First-principles data

[r2SCAN] wurtzite BP (21-30) surface: surface energy = 1.7 J/m2
[r2SCAN] pyroxene-type BiGaO3 (012) surface: surface energy = 0.7 J/m2
[r2SCAN] ZrTaSb [I4/mmm]: bulk modulus = 141 GPa
[r2SCAN] Ba2YbTaO6 [Fm-3m] (remark: the magnetic order is undecided): net moment = 0.1 μB/atom
[r2SCAN] MnRh4Ge2 (0001) surface [No. 166]: work function = 4.2 eV
[HSE06] AlVO3 [No. 148]: computed least direct gap = 3.20 eV, density = 4.51 g/cm³, energy above competing phases = 21 meV/atom
[HSE06] LaNd3O6 [No. 148] (remark: 4f levels left out): computed band gap = 5.0 eV
[r2SCAN] BaSn3S4 [No. 6]: computed band gap = 1.1 eV
[r2SCAN] Mn2FeB2 [No. 127]: density = 6.96 g/cm³, energy above competing phases = 35 meV/atom, cohesive energy = 5.03 eV/atom, states at Fermi level = 0.52 per eV per atom
[derived from the RPA on the spins' coupling (on r²SCAN+U's orbitals)] trirutile-type Li2MoF6 (remark: too small to rank the orders): lead of the best antiparallel order over parallel spins by the RPA = 0.4 meV per magnetic atom
[r2SCAN] NbNiGe [Pnma], (013) surface, no spin: work function = 4.4 eV
[r²SCAN+U] Sr2Cu2VF12 [No. 2]: largest atomic moment = 0.78 μB, magnetisation = 0.00 T, lead of parallel spins over the best other order = -9 meV per magnetic atom
[r²SCAN+rVV10] Cd3Se2S [No. 156]: density = 5.36 g/cm³, energy above competing phases = 8 meV/atom, cohesive energy = 2.81 eV/atom
[r²SCAN+rVV10] Tl2GeS3 [P-1]: volume = 26 Å³/atom
[r2SCAN] Heusler Co2MnSn (210) surface: work function = 4.2 eV
[r2SCAN] antifluorite K2Te: net moment = 0.0 μB/atom